formula & space group & case & theory & result \\
\hline
tetragonal potassium magnesium hydride (K$_{2}$MgH$_{4}$) & #139 & $\mathrm{Mn_{Mg}}$ & r2SCAN with HSE06 band edges & ZPL energy for electron capture by the +3 charge state 3.43 eV; lattice reorganization energy λ (e⁻ capture, initial q = +3) 0.74 eV; average phonon energy for electron capture in charge state +3 115 meV; lower bound on the Huang–Rhys factor S for electron capture in charge state +3 6.4; classical barrier for nonradiative electron capture in the +3 charge state 2.46 eV; emission peak energy for radiative electron capture in charge state +3 2.69 eV \\
triclinic BaAl$_{2}$(P$_{2}$O$_{7}$)$_{2}$ & #2 & $\mathrm{N_{O}}$, Wyckoff position 2i (0.32, 0.37, 0.24) & r2SCAN with HSE06 band edges & ZPL energy for electron capture by the 0 charge state 4.25 eV; lattice reorganization energy λ (e⁻ capture, initial q = 0) 1.46 eV; average phonon energy for electron capture in charge state 0 91 meV; lower bound on the Huang–Rhys factor S for electron capture in charge state 0 16.1; classical barrier for nonradiative electron capture in the 0 charge state 1.33 eV; emission peak energy for radiative electron capture in charge state 0 2.79 eV \\
rhombohedral ordered CdSe$_{0.2}$S$_{0.8}$ & #160 & $\mathrm{Se_{i}}$ & r2SCAN+rVV10 with HSE06 band edges & ZPL energy for electron capture by the +1 charge state 1.37 eV; lattice reorganization energy λ (e⁻ capture, initial q = +1) 0.37 eV; average phonon energy for electron capture in charge state +1 24 meV; lower bound on the Huang–Rhys factor S for electron capture in charge state +1 15.1; classical barrier for nonradiative electron capture in the +1 charge state 0.69 eV; emission peak energy for radiative electron capture in charge state +1 1.00 eV \\
CdSb-type ZnAs & - & $\mathrm{V_{As}}$ & r2SCAN with HSE06 band edges & ZPL energy for electron capture by the -2 charge state 0.45 eV; lattice reorganization energy λ (e⁻ capture, initial q = -2) 0.16 eV; average phonon energy for electron capture in charge state -2 19 meV; lower bound on the Huang–Rhys factor S for electron capture in charge state -2 8.8; classical barrier for nonradiative electron capture in the -2 charge state 0.13 eV; emission peak energy for radiative electron capture in charge state -2 0.29 eV \\